Simulation summary

DD-RSH-CAM run on ordered Ga₀.₇₅Al₀.₂₅P in P-43m, no. 215, platinum incorporated on the aluminum sublattice, ordered phase of the alloy finished: nearest-neighbour Pt–P distance, charge state -2 = 2.32 angstrom, off-centre displacement of the Pt atom at charge -2 = 0.01 angstrom, nearest-neighbour Pt–P distance, charge state -3 = 2.30 angstrom, off-centre displacement of the Pt atom at charge -3 = 0.01 angstrom